Cd2Ge2As3P(0 0 1) surface (No. 5) by r²SCAN → surface energy 0.68 J/m2
FeNiCuGe2 (Pmma), (010) surface by r²SCAN → surface energy 1.43 J/m2
KHC5O4S2 (P21/c), (010) surface by r²SCAN → surface energy 0.15 J/m2
Ga2GeSe(1 1 2) surface (No. 115) by r2SCAN+rVV10 → surface energy 0.73 J/m2
KSbP2Se6(0 1 1) surface (No. 4) by r2SCAN+rVV10 → surface energy 0.28 J/m2
Ag2HgGeSe4(1 0 2) surface (No. 121) by r2SCAN+rVV10 → surface energy 0.41 J/m2
Hf2CuGe4(0 2 1) surface (No. 63) by r²SCAN → surface energy 1.52 J/m2
Cu3VO6(1 3 0) surface (No. 36) by r2SCAN+U → surface energy 0.37 J/m2
NaSrYWO6(2 1 0) surface (No. 216) by r²SCAN (remark: perhaps lowered by a distortion) → surface energy 1.22 J/m2
KSmSe2(0001) surface (No. 166) by r2SCAN+rVV10 → surface energy 0.60 J/m2
anhydrous potassium alum(10-11) surface (No. 164) by r²SCAN (remark: perhaps lowered by a distortion) → surface energy 0.43 J/m2
KHTeOF4 (P21), (10-3) surface by r2SCAN+rVV10 (remark: perhaps lowered by a distortion) → surface energy 0.25 J/m2
half-Heusler LuPtSb(1 1 1) surface (No. 216) by r2SCAN+rVV10 (remark: may be polar) → surface energy 1.72 J/m2
ordered Hf0.5Ti0.5O2(0 1 1) surface (No. 18) by r2SCAN+rVV10 (remark: perhaps lowered by a distortion) → surface energy 1.48 J/m2
Dy2Rh3Si5(1 2 -1) surface (No. 15) by r²SCAN → surface energy 1.66 J/m2
Ti2TlC (P63/mmc), (10-11) surface by r²SCAN → surface energy 1.89 J/m2
ThHf3N5 (Cmcm), (131) surface by r²SCAN → surface energy 1.65 J/m2
Ca2ZnIrO6(1 1 1) surface (No. 14) by r²SCAN → surface energy 1.19 J/m2
La3Ge5(1 0 1) surface (No. 43) by r²SCAN → surface energy 0.81 J/m2
In2SbSe(1 1 0) surface (No. 123) by r2SCAN+rVV10 → surface energy 0.42 J/m2
Ti8Rh7Al15(1 0 0) surface (No. 44) by r²SCAN → surface energy 2.07 J/m2
Cu2ZnSiTe2Se2(0 0 1) surface (No. 42) by r2SCAN+rVV10 (remark: may be polar) → surface energy 1.01 J/m2
Fe2Pt3Al(0 1 0) surface (No. 65) by r²SCAN → surface energy 1.98 J/m2
BaGa(BO3)F2(10-10) surface (No. 176) by r²SCAN → surface energy 0.91 J/m2